Zn4B6O12Se (I-43m) (at 300 K) was studied in DFT-r2SCAN, where its cutoff frequency for 50% of the phonon heat transport equals 55 cm⁻¹ and its cutoff frequency for 90% of the phonon heat transport equals 212 cm⁻¹. Within DFT-r2SCAN, orthorhombic AgP<sub>2</sub>O<sub>6</sub> (Cmcm) (600 K) is found to have a cutoff frequency for 50% of the phonon heat transport of 126 cm⁻¹ and a cutoff frequency for 90% of the phonon heat transport of 541 cm⁻¹. quadruple perovskite DyCu₃Fe₄O₁₂ (Im3̄) (temperature: 600 K) was studied in r2SCAN+U, where its cutoff frequency for 50% of the phonon heat transport equals 113 cm⁻¹ and its cutoff frequency for 90% of the phonon heat transport equals 512 cm⁻¹. Within r2SCAN+U, quadruple perovskite YMn₃Al₄O₁₂ (temperature: 300 K) is found to have a cutoff frequency for 50% of the phonon heat transport of 85 cm⁻¹ and a cutoff frequency for 90% of the phonon heat transport of 372 cm⁻¹. Within DFT-r2SCAN, GaPO4 (C2221) (at 300 K) is found to have a cutoff frequency for 90% of the phonon heat transport of 127 cm⁻¹. Ca<sub>3</sub>Ga<sub>2</sub>Ge<sub>3</sub>O<sub>12</sub> garnet (600 K) was studied in DFT-r2SCAN, where its cutoff frequency for 50% of the phonon heat transport equals 55 cm⁻¹ and its cutoff frequency for 90% of the phonon heat transport equals 160 cm⁻¹. moganite-type AlPO<sub>4</sub> (P2/c) (600 K) was studied in DFT-r2SCAN, where its cutoff frequency for 90% of the phonon heat transport equals 327 cm⁻¹. Within DFT-r2SCAN, SrSeO4 (Cmcm) (at 300 K) is found to have a cutoff frequency for 50% of the phonon heat transport of 55 cm⁻¹.